Simulation summary

## BiInTi₂ (No. 129)
r²SCAN results
rigidity modulus: 14 GPa
elastic modulus: 37 GPa

## BiRuTi₂ (No. 129)
r²SCAN results
formation energy from the elements: -0.28 eV atom⁻¹

## Gd₁₅MnO₂₄ (No. 5)
r²SCAN results
remark: the magnetic order is undecided
magnetization M: 0.42 μB per atom

## Mg₃S₅Zr₂ (No. 194)
r²SCAN results
B0: 103 GPa

## BPd₂ (No. 205), (210) surface plane, slab: large
the study of adsorption in BEEF-vdW (on RPBE's structures) results
Bayesian error estimate σ for the adsorption energy of hydrogen (BEEF-vdW): 0.11 eV
Bayesian error estimate σ for the adsorption energy of sulfur (BEEF-vdW): 0.21 eV
BEEF-vdW error estimate for the adsorption energy of hydrogen relative to that of sulfur: 0.20 eV

## F₂Mg₃N₂Zn (No. 44), (001) surface plane
r²SCAN+rVV10 results
surface energy γ: 1.04 J/m^2

## GaInTe₆W₆ (No. 6)
r²SCAN results
surface energy weighted by Wulff facet area fractions: 0.14 J/m^2
Wulff area ratio A_{hkl}/A_total for the dominant form: 32 %
flatness of the Wulff polyhedron: 1.04
elongation of the crystal's equilibrium form: 9.73
Wadell sphericity of the Wulff polyhedron: 0.58
formation energy of a 5 nm nanoparticle: -0.016 eV atom⁻¹

## AlCr₂O₆V (No. 146)
r²SCAN results
magnetization M: 0.20 μB per atom

## Ca₃Li₄N₆Si₂ (No. 15)
r²SCAN results
formation energy from the elements: -1.15 eV atom⁻¹

## Mo₃OS₅ (No. 36)
r²SCAN results
B0: 43 GPa

## BiGe₂Pd₆ (No. 189), (112̄2) surface plane
r²SCAN results
remark: on the PdGe side of (11−22), next to Pd
Ea(H₂* dissociation, r2SCAN): 0.12 eV
r2SCAN dissociative adsorption energy of H₂ (adjacent fragments): -0.53 eV
ETS(H₂ dissociation, r²SCAN): -0.22 eV

## Ag₂₄AlF₄₈GdRh₆ (No. 1)
r²SCAN results
rigidity modulus: 9 GPa
elastic modulus: 24 GPa